Simulation summary

Calculations on CdHg3Se2Te2 (Pm) (-2.4% biaxial strain in the (001) plane) with MACE-MPA-0 (machine-learned potential) yield a strain-induced change in total energy of 8.708 meV atom⁻¹ and an average in-plane stress (tensile positive) of -1.740 GPa.